Simulation summary

Mg$_{3}$VS$_{4}$ [No. 166], temperature: 300 / Boltzmann equation in r2SCAN+rVV10 (remark: without scattering by spins) / mean lattice thermal conductivity in r2SCAN with dispersion forces at 300 K: 10.4 W/(m K) / lattice thermal conductivity in its worst direction at 300 K by the Boltzmann equation in r2SCAN: 9.29 W/(m K) / ratio of the best direction's lattice thermal conductivity to the worst's at 300 K by the Boltzmann equation in r2SCAN: 1.19
V$_{3}$C$_{8}$O$_{6}$ [No. 162] / DFT-r2SCAN / energy of formation: -1.3 eV per atom
beta-magnesium molybdate [No. 12], temperature: 300 / Boltzmann equation in the hybrid HSE06 / mean lattice thermal conductivity at 300 K by the Boltzmann equation in HSE06: 1.84 W/(m K) / lattice thermal conductivity in its worst direction at 300 K by the Boltzmann equation in HSE06: 1.69 W/(m K) / ratio of the best direction's lattice thermal conductivity to the worst's at 300 K by the Boltzmann equation in HSE06: 1.26 / mean width of the phonons, as a share of their frequency, in HSE06 at 300 K: 4.5 % / share of the lattice thermal conductivity that is tunnelling between modes at 300 K by the Boltzmann equation in HSE06: 26.96 %
LiY3MgAs4 [P2/m] / r2SCAN+rVV10 / density: 4.85 g/cm³ / energy above competing phases: 26 meV/atom / cohesive energy: 4.68 eV/atom